Formula & Symmetry & Method & Remark & Result \\
\hline
orthorhombic V$_{4}$Ti$_{4}$CN$_{7}$ & Amm2 & PBE & - & density of states N(E) averaged over approximately E$_{F}$ ± 0.4 eV 0.582 states/eV per atom; near-E$_{F}$ spin polarization 15.70 % \\
rhombohedral ordered Hf$_{0.2}$Zr$_{0.4}$Ti$_{0.4}$N & R$\bar{3}$m & r²SCAN & doubtful: it includes the strain energy of another functional's geometry & formation energy -1.9 eV atom⁻¹ \\
orthorhombic CuAgMg & Imma & PET-MAD-S 1.6 (machine-learned potential) & - & V/N 17 Å^3/atom \\
monoclinic AlFeEu$_{2}$F$_{9}$ & P2$_{1}$ & PBE+U & - & net spin moment 0.8 μB per atom \\